HSE predicts that orthorhombic Tl2GeI4 in P2_12_12 has a theoretical Eg^dir of 2.92 eV.